DFT results

## elementary step cyclo[C(CH(CH2)(CH3))CHCHC(CH3)CHCH]* -> cyclo[C(C(CH2)(CH3))CHCHC(CH3)CHCH]* + H* on the Ru(10-15) surface
r2SCAN+rVV10//rev-vdW-DF2 results
remark: the same calculation in rev-vdW-DF2 missed its lab check
activation barrier from the adsorbed reactant: 0.36 eV

## aqueous oxidation of the Si-Sb bond of SiH2(OH)-SbH2 (a cluster model of antimony-doped silicon) by H2O2, 3 more waters included explicitly, 1 mol dm⁻³ etchant, oxidation proceeds stepwise
ωB97M-V/SMD//B3LYP-D4 results
remark: this method missed its lab check
electronic energy of the product complex relative to the separated reactants: -466.7 kJ/mol

## Ga(NEt2)3 adsorbed on hydroxylated α-Al2O3(0001), with 15.3 bridging OH per nm², coverage 0.73 × 10¹⁴ cm⁻², molecular state
HSE06-D3//r2SCAN+rVV10 results
remark: not checked against measurements; counts from the monomer, though the vapour can be largely dimers; a bond of the surface opens
adsorption energy (negative if bound): -1.49 eV

## Pd5InAs in P4/mmm
DFT (r2SCAN) results
lattice constant a: 4.013 Å
lattice constant c: 7.025 Å
lab value: a = 3.966, c = 6.931 Å (tetragonal)